Tb(10$\bar{1}$1) (P6$_3$/mmc) on CdSe(10$\bar{1}$0) (P6$_3$mc) was studied in r²SCAN+rVV10 (remark: this method failed a lab check: work of separation), where its separation work equals 2.30 J/m2. Within r²SCAN+rVV10, Au(100) (Fm$\bar{3}$m) on MgO(100) (Fm$\bar{3}$m) is found to have a shortest interatomic distance across the interface of 2.62 Å and an interface dipole (ID) of 1.70 eV. NiAl(110) (Pm$\bar{3}$m) on LaAsTe(001) (Pnma) was studied in r²SCAN+rVV10 (remark: this method failed a lab check: work of separation), where its separation work equals 1.28 J/m2. GdSb(100) (Fm$\bar{3}$m) on HfS$_2$(0001) (P$\bar{3}$m1) was studied in r²SCAN+rVV10 (remark: this method failed a lab check: work of separation), where its separation work equals 0.467 J/m2. Pnma GeSe(001) on F-43m ScPdSb(110), fit 2 was studied in r²SCAN+rVV10, where its separation work equals 0.832 J/m2, its shortest interatomic distance across the interface equals 2.34 Å and its interface dipole (ID) equals 0.0258 eV. Ca$_2$SiO$_4$(100) (Pnma) on GeTe(11$\bar{2}$0) (R3m) was studied in r²SCAN+rVV10, where its separation work equals 0.611 J/m2, its shortest interatomic distance across the interface equals 2.00 Å and its interface dipole (ID) equals -2.44 eV. P-3m1 Tm2O2S(01-11) on Ia-3 Y2O3(110) was studied in r²SCAN+rVV10 with HSE06 band edges (remark: 4f levels left out), where its VBM of Tm$_2$O$_2$S relative to Y$_2$O$_3$ equals 1.75 eV and its CBM of Tm$_2$O$_2$S relative to Y$_2$O$_3$ equals 0.203 eV. Within r²SCAN+rVV10 with HSE06 band edges, Pm-3m TiRe(100) on P-3m1 BaMg2As2(10-11), fit 2 (remark: this method failed a lab check: a barrier's change between two metals on one substrate) is found to have an electron barrier height of 0.336 eV and a hole barrier height of 1.24 eV. Within r²SCAN+rVV10, Fm-3m Au(111) on R-3m B6As(0001) is found to have a shortest interatomic distance across the interface of 2.11 Å and an interface dipole (ID) of -0.0398 eV. the Cs$_2$Se$_3$(110) (Cmc2$_1$)/AgScSe$_2$(0001) (P$\bar{3}$m1) heterojunction was studied in r²SCAN+rVV10 with HSE06 band edges, where its VBM of Cs$_2$Se$_3$ relative to AgScSe$_2$ equals -0.750 eV and its CBM of Cs$_2$Se$_3$ relative to AgScSe$_2$ equals -0.463 eV. Within r²SCAN+rVV10, Li(111) (Im$\bar{3}$m) on DyH$_2$(111) (Fm$\bar{3}$m) is found to have a separation work of 0.911 J/m2, a shortest interatomic distance across the interface of 1.78 Å and a work function of Li minus that of DyH$_2$ of -0.0643 eV. Na$_3$As(10$\bar{1}$1) (P6$_3$/mmc) on HfO$_2$(100) (Pca2$_1$) was studied in r²SCAN+rVV10, where its separation work equals 0.703 J/m2, its shortest interatomic distance across the interface equals 2.32 Å and its interface dipole (ID) equals -1.56 eV.